Relaxed structures from a DFT study of these cases:
- an As vacancy with added H near the interface of pseudomorphic In0.5Ga0.5As on InP(001)
- an As vacancy near the interface of pseudomorphic In0.5Ga0.5As on InP(001)

They can include metastable forms and reference structures, such as a clean host or a free molecule. Learned potentials proposed many of the starting structures, and made any amorphous part.

A periodic cell (As55Ga24HIn72P40), relaxed in r2SCAN:
192
Lattice="11.8138 0 0 0 11.8138 0 0 0 35.5036" pbc="T T T"
As 4.369 1.567 0.772
As 10.276 1.568 0.771
As 1.528 4.335 0.773
As 7.434 4.336 0.772
As 4.369 7.474 0.772
As 10.275 7.475 0.772
As 1.528 10.242 0.773
As 7.435 10.242 0.772
In 0.006 0.01 2.214
In 5.912 0.008 2.215
Ga 2.957 2.96 2.249
Ga 8.865 2.962 2.248
In 0.005 5.915 2.214
In 5.913 5.917 2.217
Ga 2.958 8.867 2.25
Ga 8.864 8.868 2.25
As 1.608 1.472 3.702
As 7.516 1.472 3.697
As 4.31 4.458 3.697
As 10.218 4.459 3.699
As 1.608 7.377 3.698
As 7.515 7.381 3.703
As 4.313 10.364 3.701
As 10.218 10.367 3.696
In 0.015 8.882 5.15
Ga 2.969 0.018 5.181
Ga 8.876 0.023 5.178
In 0.015 2.976 5.158
In 5.922 2.975 5.151
Ga 2.967 5.925 5.179
Ga 8.875 5.928 5.181
In 5.925 8.886 5.163
As 4.338 1.501 6.634
As 10.239 1.501 6.637
As 1.605 4.455 6.641
As 7.509 4.453 6.634
As 4.332 7.405 6.635
As 10.244 7.412 6.634
As 1.604 10.357 6.634
As 7.518 10.371 6.642
In 0.024 0.03 8.112
In 5.937 0.044 8.121
Ga 2.982 2.984 8.097
Ga 8.881 2.988 8.097
In 0.026 5.947 8.117
In 5.929 5.938 8.113
Ga 2.975 8.889 8.097
Ga 8.894 8.9 8.098
As 1.628 1.511 9.566
As 7.525 1.537 9.589
As 4.337 4.456 9.579
As 10.237 4.466 9.567
As 1.622 7.429 9.585
As 7.523 7.44 9.557
As 4.343 10.359 9.563
As 10.259 10.362 9.588
Ga 2.998 0.033 11.023
Ga 8.893 0.044 11.031
In 0.037 2.999 11.025
Ga 2.987 5.946 11.041
Ga 8.886 5.974 11.013
In 5.943 3.02 11.083
In 0.055 8.911 11.089
In 5.937 8.902 11.054
As 4.353 1.491 12.507
As 10.266 1.519 12.486
As 1.618 4.482 12.503
As 7.51 4.575 12.519
As 4.358 7.409 12.526
As 10.244 7.416 12.512
As 1.689 10.385 12.541
As 7.526 10.396 12.503
Ga 2.991 2.991 13.934
Ga 8.903 3.063 13.876
In 5.941 0.036 14.016
In 0.07 0.06 13.964
In 0.035 5.958 13.994
Ga 3.058 8.894 14.024
Ga 8.889 8.916 13.956
In 5.939 6.023 14.097
As 7.558 1.629 15.323
As 1.654 1.543 15.434
As 4.332 4.428 15.445
As 10.24 4.46 15.423
As 10.28 10.372 15.373
As 1.624 7.454 15.453
As 7.518 7.583 15.562
As 4.469 10.31 15.568
Ga 8.89 0.101 16.697
Ga 3.003 0.009 16.849
In 0.015 2.977 16.909
In 5.951 2.959 16.911
Ga 2.966 5.926 16.864
Ga 8.87 5.957 16.852
In 11.807 8.91 16.927
In 6.128 9.075 17.362
H 7.831 11.072 17.494
As 4.485 1.287 18.34
As 10.275 1.382 18.276
As 7.457 4.552 18.339
As 4.386 7.297 18.344
As 1.569 10.445 18.341
As 1.548 4.534 18.351
As 10.194 7.384 18.358
In 8.826 2.895 19.85
In 8.511 8.889 19.809
In 5.975 11.435 19.808
In 2.964 2.866 19.875
In 11.739 5.903 19.934
In 2.909 8.795 19.899
In 11.753 11.773 19.898
In 5.845 5.853 19.951
P 7.329 1.333 21.251
P 10.201 10.257 21.27
P 1.427 1.445 21.36
P 4.395 4.336 21.392
P 10.297 4.356 21.367
P 7.299 7.33 21.433
P 1.413 7.36 21.393
P 4.384 10.234 21.414
In 5.878 2.819 22.809
In 2.908 5.853 22.844
In 11.701 8.822 22.821
In 2.902 11.77 22.837
In 8.824 11.769 22.812
In 11.784 2.913 22.865
In 8.826 5.839 22.851
In 5.847 8.796 22.926
P 4.388 1.409 24.328
P 10.293 1.423 24.313
P 7.336 4.336 24.294
P 1.44 4.389 24.338
P 10.28 7.332 24.331
P 1.401 10.289 24.295
P 7.356 10.306 24.331
P 4.366 7.31 24.36
In 2.926 2.909 25.808
In 8.825 2.901 25.803
In 5.874 5.828 25.797
In 11.777 5.872 25.811
In 2.885 8.82 25.799
In 8.818 8.822 25.816
In 5.875 11.765 25.816
In 11.773 11.771 25.801
P 1.44 1.433 27.279
P 7.349 1.434 27.29
P 4.398 4.381 27.294
P 10.3 4.389 27.279
P 1.432 7.345 27.295
P 7.342 7.327 27.273
P 4.382 10.292 27.276
P 10.303 10.299 27.289
In 5.883 2.917 28.774
In 11.787 2.921 28.76
In 2.927 5.875 28.768
In 8.832 5.873 28.766
In 5.871 8.818 28.752
In 11.781 8.832 28.774
In 2.924 11.781 28.766
In 8.833 11.78 28.773
P 4.397 1.452 30.247
P 10.307 1.457 30.244
P 1.455 4.392 30.242
P 7.364 4.393 30.248
P 4.398 7.361 30.246
P 10.301 7.361 30.246
P 1.456 10.302 30.248
P 7.356 10.292 30.236
In 2.936 2.933 31.746
In 8.845 2.934 31.748
In 5.89 5.887 31.708
In 11.797 5.887 31.706
In 2.936 8.841 31.748
In 8.838 8.84 31.745
In 5.89 11.789 31.704
In 11.797 11.796 31.708
P 1.455 1.438 33.209
P 7.361 1.435 33.205
P 4.42 4.436 33.206
P 10.328 4.438 33.208
P 1.454 7.343 33.207
P 7.36 7.344 33.209
P 4.42 10.343 33.208
P 10.325 10.343 33.204
In 5.901 2.946 34.664
In 11.808 2.948 34.665
In 2.947 5.9 34.718
In 8.854 5.901 34.718
In 5.901 8.854 34.667
In 11.806 8.855 34.664
In 2.948 11.807 34.718
In 8.854 11.807 34.717

A periodic cell (As55Ga24HIn72P40, charge -1, net moment 1 μB), relaxed in r2SCAN:
192
Lattice="11.8138 0 0 0 11.8138 0 0 0 35.5036" pbc="T T T"
As 4.366 1.557 0.776
As 10.274 1.558 0.777
As 1.524 4.324 0.777
As 7.431 4.326 0.776
As 4.366 7.463 0.777
As 10.272 7.464 0.776
As 1.525 10.232 0.776
As 7.431 10.232 0.776
In 5.905 5.901 2.221
In 11.81 5.9 2.219
In 5.904 11.807 2.219
In 11.812 11.808 2.219
Ga 2.95 2.946 2.253
Ga 8.857 2.948 2.252
Ga 2.95 8.854 2.253
Ga 8.856 8.854 2.253
As 1.599 1.457 3.704
As 7.505 1.458 3.698
As 4.301 4.442 3.7
As 10.207 4.444 3.702
As 1.597 7.363 3.7
As 7.505 7.365 3.704
As 4.301 10.35 3.701
As 10.208 10.351 3.699
Ga 2.955 0 5.186
Ga 8.861 0.004 5.179
In 0 2.957 5.16
In 5.908 2.955 5.158
Ga 2.953 5.908 5.181
Ga 8.861 5.91 5.186
In 0 8.863 5.157
In 5.908 8.866 5.162
As 4.323 1.48 6.636
As 10.223 1.481 6.635
As 1.589 4.437 6.636
As 7.494 4.435 6.636
As 4.317 7.386 6.633
As 10.225 7.392 6.637
As 1.588 10.34 6.636
As 7.497 10.351 6.635
In 0.002 0.009 8.117
In 5.918 0.016 8.127
Ga 2.961 2.964 8.096
Ga 8.863 2.964 8.101
In 0.006 5.922 8.12
In 5.909 5.917 8.119
Ga 2.957 8.866 8.1
Ga 8.865 8.879 8.098
As 1.603 1.496 9.561
As 7.508 1.51 9.585
As 4.314 4.433 9.573
As 10.219 4.438 9.566
As 1.601 7.405 9.579
As 7.5 7.418 9.56
As 4.322 10.333 9.565
As 10.224 10.343 9.577
Ga 2.968 0.012 11.02
Ga 8.871 0.022 11.043
In 0.014 2.974 11.043
Ga 2.962 5.919 11.043
Ga 8.862 5.941 11.016
In 5.916 2.988 11.076
In 0.012 8.882 11.069
In 5.908 8.871 11.07
As 4.319 1.473 12.497
As 10.244 1.496 12.502
As 1.595 4.461 12.511
As 7.487 4.531 12.507
As 4.322 7.373 12.527
As 10.229 7.377 12.501
As 1.627 10.367 12.503
As 7.503 10.37 12.504
Ga 8.876 3.041 13.9
Ga 8.87 8.873 13.947
In 0.054 0.036 13.987
In 5.906 0.016 14.009
Ga 2.965 2.966 13.952
In 0.009 5.928 14.017
Ga 2.978 8.872 13.985
In 5.913 5.968 14.09
As 7.527 1.596 15.331
As 10.263 10.329 15.367
As 1.633 1.525 15.462
As 4.312 4.388 15.464
As 10.21 4.442 15.454
As 1.592 7.428 15.467
As 7.493 7.526 15.514
As 4.365 10.291 15.476
Ga 8.838 0.026 16.696
In 11.781 2.933 16.945
Ga 2.93 5.884 16.888
Ga 8.85 5.973 16.885
Ga 3.013 11.809 16.872
In 5.922 2.906 16.95
In 11.77 8.876 16.961
In 6.035 9.065 17.198
H 7.73 10.937 17.371
As 10.218 1.315 18.296
As 7.447 4.529 18.342
As 4.369 7.274 18.319
As 1.56 10.426 18.342
As 4.567 1.167 18.404
As 1.518 4.491 18.376
As 10.095 7.458 18.429
In 6.237 11.272 19.839
In 3.02 2.827 19.86
In 8.819 2.887 19.877
In 5.865 5.879 19.945
In 11.713 5.939 19.92
In 2.939 8.799 19.9
In 8.442 9.13 19.909
In 11.77 11.765 19.919
P 7.338 1.365 21.315
P 1.455 1.448 21.364
P 4.418 4.342 21.385
P 10.31 4.362 21.369
P 7.33 7.35 21.428
P 1.431 7.359 21.392
P 4.425 10.245 21.398
P 10.287 10.274 21.37
In 5.901 2.852 22.832
In 2.923 5.847 22.83
In 8.835 5.853 22.842
In 2.942 11.763 22.82
In 8.861 11.802 22.84
In 11.806 2.92 22.858
In 5.847 8.783 22.919
In 11.767 8.824 22.866
P 4.405 1.417 24.335
P 10.328 1.446 24.347
P 1.458 4.391 24.346
P 7.36 4.362 24.324
P 10.303 7.331 24.342
P 1.456 10.301 24.33
P 7.37 10.305 24.328
P 4.374 7.302 24.372
In 2.941 2.907 25.809
In 8.843 2.915 25.816
In 5.889 5.838 25.81
In 11.791 5.87 25.815
In 2.917 8.819 25.819
In 8.832 8.826 25.808
In 5.893 11.765 25.808
In 11.801 11.775 25.811
P 1.46 1.438 27.299
P 7.363 1.435 27.297
P 4.411 4.381 27.305
P 10.318 4.395 27.302
P 1.448 7.344 27.308
P 7.359 7.337 27.289
P 4.41 10.296 27.294
P 10.319 10.3 27.294
In 5.894 2.913 28.776
In 11.8 2.92 28.771
In 2.938 5.871 28.773
In 8.843 5.877 28.773
In 5.89 8.821 28.765
In 11.792 8.83 28.775
In 2.941 11.779 28.773
In 8.845 11.778 28.771
P 4.409 1.45 30.259
P 10.316 1.453 30.254
P 1.466 4.391 30.257
P 7.373 4.391 30.255
P 4.408 7.36 30.255
P 10.312 7.362 30.259
P 1.466 10.299 30.255
P 7.372 10.294 30.251
In 5.895 5.881 31.711
In 11.802 5.882 31.712
In 5.897 11.784 31.712
In 11.802 11.789 31.711
In 2.942 2.927 31.753
In 8.85 2.928 31.751
In 2.942 8.835 31.751
In 8.846 8.836 31.754
P 1.458 1.431 33.215
P 7.366 1.43 33.214
P 4.424 4.431 33.215
P 10.331 4.431 33.214
P 1.458 7.338 33.215
P 7.364 7.338 33.215
P 4.424 10.336 33.215
P 10.33 10.339 33.214
In 5.9 2.937 34.669
In 11.807 2.938 34.669
In 2.946 5.89 34.722
In 8.853 5.891 34.721
In 5.899 8.843 34.671
In 11.806 8.845 34.67
In 2.947 11.797 34.721
In 8.854 11.798 34.723

A periodic cell (As55Ga24HIn72P40, charge -2), relaxed in r2SCAN:
192
Lattice="11.8138 0 0 0 11.8138 0 0 0 35.5036" pbc="T T T"
As 4.367 1.57 0.771
As 10.274 1.571 0.772
As 1.526 4.338 0.771
As 7.432 4.338 0.77
As 4.366 7.476 0.772
As 10.274 7.477 0.772
As 1.525 10.245 0.77
As 7.433 10.245 0.771
In 5.896 0 2.215
Ga 2.943 2.954 2.249
Ga 8.849 2.957 2.247
In 5.896 5.905 2.216
In 11.802 5.906 2.215
Ga 2.941 8.861 2.248
In 11.803 11.812 2.216
Ga 8.849 8.862 2.25
As 1.585 1.466 3.697
As 7.49 1.471 3.693
As 4.287 4.451 3.698
As 10.193 4.454 3.696
As 1.583 7.374 3.695
As 7.49 7.374 3.697
As 4.285 10.359 3.694
As 10.193 10.36 3.699
Ga 2.932 0.005 5.183
Ga 8.835 0.013 5.179
In 5.886 2.958 5.162
In 11.791 2.959 5.157
Ga 2.93 5.914 5.181
Ga 8.838 5.915 5.183
In 5.882 8.866 5.157
In 11.792 8.864 5.16
As 4.291 1.484 6.634
As 10.195 1.49 6.633
As 1.557 4.445 6.629
As 7.467 4.445 6.633
As 4.287 7.394 6.632
As 10.194 7.396 6.635
As 1.56 10.349 6.633
As 7.457 10.361 6.625
In 5.869 0.009 8.136
In 11.779 0.011 8.121
Ga 2.918 2.964 8.095
Ga 8.829 2.97 8.106
In 5.874 5.921 8.122
In 11.779 5.915 8.125
Ga 2.919 8.871 8.105
Ga 8.819 8.886 8.088
As 1.554 1.506 9.564
As 7.468 1.505 9.574
As 4.271 4.433 9.561
As 10.177 4.44 9.579
As 1.552 7.411 9.572
As 7.457 7.433 9.556
As 4.262 10.34 9.582
As 10.168 10.348 9.561
Ga 2.887 0.013 11.048
Ga 2.91 5.915 11.033
Ga 8.811 5.955 11.027
Ga 8.824 0.023 11.052
In 5.864 2.972 11.062
In 11.768 2.959 11.069
In 5.863 8.88 11.078
In 11.752 8.877 11.056
As 4.272 1.468 12.494
As 10.183 1.481 12.529
As 1.541 4.465 12.505
As 7.444 4.505 12.479
As 4.258 7.376 12.505
As 10.172 7.394 12.521
As 1.476 10.395 12.511
As 7.46 10.374 12.512
Ga 2.903 2.954 13.944
Ga 8.795 3.01 13.933
Ga 2.844 8.874 13.906
In 5.883 0.041 14.027
In 5.855 5.923 14.031
In 11.762 5.924 14.025
Ga 8.838 8.914 13.998
In 11.692 11.805 14.118
As 4.211 10.307 15.338
As 1.576 1.51 15.448
As 7.485 1.575 15.405
As 4.242 4.404 15.438
As 10.168 4.425 15.457
As 1.525 7.446 15.456
As 7.467 7.438 15.452
As 10.024 10.385 15.584
In 5.699 8.779 16.845
Ga 2.99 0.02 16.883
In 5.845 2.926 16.929
Ga 2.872 5.886 16.873
Ga 8.832 5.95 16.922
In 11.791 2.962 16.953
In 11.712 8.906 16.96
Ga 8.474 0.034 17.177
H 6.349 10.03 17.888
As 10.284 1.374 18.336
As 7.45 4.485 18.343
As 1.555 10.424 18.335
As 4.586 1.154 18.397
As 1.536 4.494 18.384
As 4.301 7.206 18.358
As 10.118 7.428 18.445
In 6.739 11.307 19.471
In 3.068 2.819 19.837
In 0.013 0 19.939
In 8.92 2.939 19.923
In 5.933 5.879 19.941
In 11.782 5.974 19.927
In 3.024 8.902 19.922
In 8.582 9.109 20.01
P 4.652 10.381 21.219
P 7.413 1.392 21.285
P 1.534 1.46 21.386
P 4.464 4.347 21.371
P 10.397 4.414 21.407
P 1.517 7.402 21.385
P 10.409 10.292 21.429
P 7.386 7.329 21.454
In 3.086 11.734 22.737
In 8.914 0.013 22.819
In 5.968 2.854 22.799
In 2.988 5.867 22.815
In 5.881 8.851 22.833
In 0.064 2.929 22.862
In 8.889 5.859 22.873
In 0.06 8.842 22.897
P 4.467 1.427 24.314
P 10.386 1.46 24.348
P 1.523 4.417 24.347
P 7.407 4.359 24.333
P 4.445 7.346 24.336
P 1.572 10.335 24.322
P 7.421 10.32 24.308
P 10.368 7.356 24.352
In 3.003 2.915 25.785
In 8.896 2.919 25.814
In 0.032 5.884 25.812
In 5.939 5.867 25.78
In 2.988 8.831 25.808
In 8.881 8.851 25.79
In 0.062 11.787 25.784
In 5.95 11.78 25.785
P 7.409 1.444 27.298
P 1.514 1.458 27.291
P 4.46 4.405 27.289
P 10.365 4.41 27.301
P 1.502 7.364 27.302
P 7.406 7.358 27.279
P 4.467 10.316 27.293
P 10.375 10.323 27.279
In 0.03 2.93 28.759
In 5.933 2.929 28.758
In 2.98 5.881 28.76
In 8.881 5.891 28.759
In 0.019 8.844 28.759
In 5.935 8.834 28.756
In 2.985 11.791 28.759
In 8.892 11.787 28.759
P 10.351 1.47 30.249
P 7.406 4.408 30.248
P 4.443 7.375 30.249
P 1.5 10.316 30.248
P 7.41 10.31 30.249
P 4.444 1.47 30.252
P 1.501 4.407 30.252
P 10.346 7.379 30.25
In 2.968 2.937 31.743
In 8.875 2.939 31.74
In 0.013 5.892 31.7
In 5.921 5.891 31.702
In 2.967 8.845 31.74
In 8.874 8.845 31.746
In 0.015 11.799 31.703
In 5.924 11.796 31.7
P 1.477 1.445 33.21
P 7.385 1.445 33.207
P 4.443 4.445 33.21
P 10.35 4.446 33.209
P 1.476 7.352 33.208
P 7.382 7.351 33.211
P 4.443 10.351 33.208
P 10.35 10.353 33.21
In 0.003 2.945 34.663
In 5.91 2.943 34.662
In 2.956 5.899 34.715
In 8.863 5.899 34.715
In 0.003 8.851 34.663
In 5.908 8.851 34.664
In 2.957 11.805 34.714
In 8.864 11.807 34.715

A periodic cell (As55Ga24HIn72P40, charge +2), relaxed in HSE06:
192
Lattice="11.8138 0 0 0 11.8138 0 0 0 35.5036" pbc="T T T"
As 4.375 1.567 0.742
As 10.283 1.568 0.743
As 1.53 4.343 0.743
As 7.437 4.343 0.742
As 4.375 7.474 0.743
As 10.282 7.475 0.742
As 1.53 10.25 0.742
As 7.437 10.25 0.742
In 0.003 0.005 2.177
In 5.909 0.004 2.176
Ga 2.955 2.958 2.211
Ga 8.862 2.959 2.211
In 0.002 5.912 2.176
In 5.909 5.911 2.178
Ga 2.954 8.865 2.211
Ga 8.861 8.866 2.211
As 1.6 1.465 3.665
As 7.506 1.466 3.663
As 4.311 4.453 3.664
As 10.218 4.455 3.664
As 1.598 7.372 3.664
As 7.505 7.374 3.665
As 4.311 10.361 3.663
As 10.217 10.362 3.664
Ga 2.959 0.008 5.135
Ga 8.865 0.012 5.133
In 0.004 2.963 5.105
In 5.91 2.961 5.105
Ga 2.956 5.915 5.134
Ga 8.864 5.917 5.134
In 0.002 8.869 5.104
In 5.909 8.869 5.106
As 4.327 1.489 6.598
As 10.233 1.492 6.597
As 1.588 4.437 6.597
As 7.494 4.438 6.593
As 4.324 7.396 6.597
As 10.233 7.398 6.597
As 1.588 10.342 6.594
As 7.494 10.348 6.594
Ga 2.96 2.965 8.044
Ga 8.867 2.972 8.042
Ga 2.954 8.87 8.044
Ga 8.864 8.879 8.039
In 0.011 0.015 8.052
In 5.915 0.013 8.059
In 0.007 5.921 8.057
In 5.909 5.915 8.053
As 1.6 1.494 9.53
As 7.505 1.505 9.53
As 4.318 4.439 9.532
As 10.228 4.442 9.532
As 1.598 7.398 9.536
As 7.5 7.405 9.519
As 4.317 10.344 9.526
As 10.231 10.35 9.524
Ga 2.966 0.017 10.972
Ga 8.884 0.035 10.962
In 0.017 2.976 10.986
In 5.908 2.969 10.991
Ga 2.954 5.912 10.984
Ga 8.868 5.939 10.961
In 5.894 8.857 10.979
In 11.813 8.872 10.983
As 7.494 4.484 12.45
As 7.496 10.368 12.418
As 4.325 1.481 12.472
As 10.249 1.493 12.47
As 1.592 4.453 12.481
As 4.322 7.376 12.48
As 10.236 7.385 12.47
As 1.594 10.357 12.455
Ga 8.851 8.903 13.839
In 0.052 0.039 13.934
In 5.934 0.003 13.905
Ga 2.962 2.966 13.912
Ga 8.895 3.031 13.859
Ga 2.928 8.851 13.893
In 0.008 5.923 13.957
In 5.9 5.902 13.962
As 7.486 1.582 15.337
As 1.625 1.517 15.437
As 4.315 4.396 15.436
As 10.225 4.438 15.426
As 1.587 7.419 15.433
As 7.556 7.435 15.402
As 10.251 10.292 15.375
As 4.298 10.36 15.374
Ga 9.188 0.327 16.494
In 5.622 8.567 16.66
Ga 2.972 0.01 16.881
In 0.015 2.979 16.905
In 5.917 2.962 16.945
Ga 2.908 5.867 16.855
Ga 8.871 5.925 16.883
In 0.009 8.871 16.95
As 7.449 4.54 18.348
As 1.558 10.435 18.349
As 4.505 1.265 18.37
As 10.28 1.388 18.362
As 1.526 4.508 18.388
As 4.311 7.231 18.412
As 10.174 7.41 18.383
H 7.348 10.28 19.386
In 3.003 2.887 19.91
In 8.837 2.968 19.917
In 2.923 8.865 19.945
In 5.915 5.872 19.99
In 11.759 5.946 19.96
In 8.73 8.926 20.041
In 0.015 11.787 19.96
In 6 11.658 20.056
P 1.47 1.483 21.393
P 7.405 1.463 21.401
P 4.43 4.381 21.406
P 10.336 4.402 21.397
P 1.452 7.392 21.409
P 4.424 10.267 21.447
P 10.324 10.337 21.413
P 7.333 7.376 21.459
In 8.875 0.009 22.927
In 0.004 2.949 22.906
In 5.896 2.922 22.911
In 2.939 5.885 22.878
In 8.864 5.878 22.9
In 11.796 8.842 22.919
In 2.938 11.811 22.891
In 5.878 8.827 22.983
P 4.419 1.453 24.359
P 10.347 1.479 24.372
P 1.474 4.424 24.357
P 7.378 4.408 24.351
P 4.394 7.34 24.383
P 10.321 7.365 24.361
P 1.466 10.33 24.351
P 7.385 10.335 24.365
In 2.949 2.943 25.847
In 11.809 5.896 25.848
In 8.857 2.947 25.856
In 5.901 5.879 25.852
In 2.933 8.848 25.854
In 8.853 8.851 25.854
In 0.001 11.805 25.854
In 5.902 11.801 25.855
P 1.475 1.468 27.307
P 7.378 1.467 27.306
P 4.424 4.413 27.31
P 10.333 4.425 27.307
P 1.463 7.372 27.31
P 7.374 7.368 27.3
P 4.421 10.325 27.302
P 10.334 10.329 27.304
In 5.904 2.942 28.793
In 11.811 2.947 28.788
In 2.949 5.898 28.79
In 8.856 5.902 28.791
In 5.901 8.849 28.784
In 11.806 8.854 28.792
In 2.952 11.806 28.792
In 8.857 11.806 28.79
P 10.328 1.478 30.247
P 1.477 4.416 30.25
P 7.385 4.417 30.249
P 4.42 7.384 30.248
P 1.478 10.324 30.249
P 7.383 10.321 30.245
P 4.422 1.475 30.252
P 10.325 7.385 30.252
In 2.951 2.949 31.746
In 8.859 2.95 31.745
In 5.904 5.903 31.708
In 11.811 5.903 31.709
In 2.951 8.856 31.745
In 8.856 8.857 31.746
In 5.906 11.807 31.709
In 11.812 11.81 31.708
P 1.468 1.452 33.194
P 7.376 1.452 33.193
P 4.433 4.449 33.194
P 10.34 4.449 33.194
P 1.468 7.36 33.194
P 7.374 7.359 33.194
P 4.433 10.355 33.194
P 10.34 10.357 33.193
In 0 2.953 34.644
In 5.907 2.953 34.643
In -0.001 8.861 34.643
In 5.906 8.86 34.645
In 2.953 0 34.692
In 8.861 0.001 34.693
In 2.953 5.907 34.693
In 8.86 5.907 34.692

A periodic cell (As55Ga24HIn72P40, charge +2), relaxed in HSE06:
192
Lattice="11.8138 0 0 0 11.8138 0 0 0 35.5036" pbc="T T T"
As 4.378 1.565 0.753
As 10.285 1.565 0.753
As 1.532 4.34 0.753
As 7.439 4.341 0.754
As 4.378 7.471 0.753
As 10.284 7.472 0.753
As 1.532 10.248 0.754
As 7.439 10.248 0.753
In 0.003 0.001 2.191
In 5.91 0.001 2.191
Ga 2.956 2.954 2.224
Ga 8.863 2.954 2.224
In 0.003 5.907 2.191
In 5.909 5.908 2.192
Ga 2.956 8.861 2.224
Ga 8.863 8.861 2.224
As 1.599 1.462 3.675
As 7.507 1.461 3.674
As 4.311 4.449 3.674
As 10.218 4.449 3.674
As 1.599 7.368 3.674
As 7.506 7.369 3.675
As 4.312 10.356 3.674
As 10.218 10.357 3.675
Ga 2.957 0.003 5.146
Ga 8.863 0.004 5.147
In 0.003 2.957 5.119
In 5.91 2.956 5.118
Ga 2.955 5.909 5.147
Ga 8.863 5.911 5.146
In 0.003 8.863 5.117
In 5.909 8.864 5.119
As 4.325 1.483 6.605
As 10.231 1.484 6.607
As 1.586 4.432 6.607
As 7.493 4.432 6.604
As 4.324 7.39 6.605
As 10.232 7.391 6.605
As 1.587 10.338 6.604
As 7.493 10.341 6.607
In 0.005 0.006 8.065
In 5.91 0.008 8.07
Ga 2.956 2.957 8.055
Ga 8.863 2.962 8.055
In 0.002 5.912 8.069
In 5.909 5.911 8.066
Ga 2.955 8.864 8.055
Ga 8.863 8.867 8.053
As 1.595 1.487 9.537
As 7.501 1.494 9.539
As 4.316 4.432 9.537
As 10.223 4.433 9.54
As 1.596 7.392 9.541
As 7.501 7.394 9.534
As 4.314 10.339 9.537
As 10.226 10.339 9.535
Ga 2.954 0.005 10.984
Ga 8.871 0.015 10.978
In 0.005 2.961 10.995
In 5.906 2.964 10.999
Ga 2.953 5.906 10.987
Ga 8.861 5.918 10.982
In 0 8.865 10.994
In 5.907 8.865 10.989
As 4.32 1.473 12.47
As 10.236 1.477 12.47
As 1.586 4.445 12.477
As 7.5 4.452 12.474
As 4.327 7.378 12.47
As 10.233 7.376 12.473
As 1.575 10.361 12.472
As 7.496 10.359 12.453
In 5.946 0.04 13.927
Ga 2.956 2.958 13.903
Ga 8.873 2.964 13.9
In 5.905 5.904 13.947
Ga 2.932 8.853 13.877
Ga 8.895 8.909 13.874
In 11.81 0.016 13.963
In 0.002 5.912 13.955
As 1.606 1.508 15.417
As 7.529 1.514 15.4
As 4.308 4.407 15.415
As 10.221 4.411 15.413
As 1.597 7.414 15.413
As 7.567 7.419 15.4
As 10.204 10.337 15.416
As 4.294 10.367 15.363
In 5.656 8.6 16.637
Ga 2.918 5.877 16.841
In 11.781 2.918 16.897
In 5.943 2.97 16.868
Ga 8.85 5.871 16.862
In 0.01 8.899 16.872
Ga 2.923 11.799 16.853
Ga 8.787 11.773 16.855
H 7.775 10.902 17.759
As 10.242 1.342 18.319
As 4.395 1.381 18.296
As 1.514 4.489 18.334
As 10.296 7.294 18.307
As 1.532 10.429 18.35
As 7.45 4.508 18.354
As 4.332 7.248 18.392
In 0 0.023 19.927
In 8.895 2.944 19.883
In 2.949 2.95 19.908
In 2.914 8.858 19.91
In 0.018 5.884 19.962
In 5.913 5.86 19.956
In 5.666 0.219 20.202
In 9.111 8.577 20.196
P 1.473 1.486 21.401
P 7.424 1.497 21.422
P 4.434 4.391 21.411
P 10.343 4.398 21.405
P 1.468 7.393 21.414
P 4.419 10.262 21.438
P 10.363 10.349 21.431
P 7.332 7.364 21.454
In 2.925 0 22.909
In 0.008 2.947 22.914
In 5.9 2.954 22.938
In 2.953 5.892 22.887
In 8.873 5.858 22.919
In 0.02 8.841 22.946
In 8.852 11.794 22.938
In 5.912 8.858 22.984
P 4.425 1.456 24.363
P 10.341 1.467 24.363
P 1.482 4.426 24.362
P 7.386 4.415 24.383
P 4.418 7.358 24.373
P 10.33 7.365 24.366
P 1.481 10.333 24.381
P 7.39 10.335 24.401
In 5.898 0 25.876
In 2.952 2.947 25.855
In 8.869 2.936 25.869
In 0.005 5.894 25.857
In 5.904 5.896 25.869
In 2.956 8.846 25.87
In 8.87 8.841 25.876
In 11.811 11.811 25.867
P 1.479 1.47 27.314
P 7.383 1.469 27.321
P 4.429 4.418 27.316
P 10.341 4.423 27.314
P 1.473 7.372 27.316
P 7.382 7.37 27.319
P 4.429 10.328 27.32
P 10.342 10.329 27.319
In 0.003 2.947 28.802
In 5.908 2.948 28.805
In 2.954 5.898 28.803
In 8.864 5.896 28.806
In 0.004 8.852 28.805
In 5.909 8.852 28.805
In 2.952 11.808 28.806
In 8.862 11.805 28.807
P 4.426 1.478 30.26
P 10.334 1.478 30.258
P 1.483 4.416 30.261
P 7.39 4.417 30.262
P 4.425 7.383 30.259
P 10.333 7.384 30.26
P 1.483 10.324 30.262
P 7.389 10.322 30.261
In 0.002 5.902 31.723
In 5.909 5.902 31.723
In 0.001 11.809 31.723
In 5.908 11.809 31.723
In 2.955 2.949 31.761
In 8.863 2.948 31.76
In 2.956 8.855 31.761
In 8.863 8.854 31.761
P 1.472 1.452 33.205
P 7.379 1.451 33.205
P 4.437 4.448 33.205
P 10.344 4.448 33.205
P 1.472 7.358 33.205
P 7.379 7.358 33.205
P 4.437 10.354 33.205
P 10.344 10.355 33.205
In 0.002 2.951 34.658
In 5.91 2.951 34.658
In 2.956 5.904 34.707
In 8.863 5.904 34.707
In 0.003 8.858 34.658
In 5.909 8.858 34.658
In 2.956 11.811 34.707
In 8.863 11.811 34.707
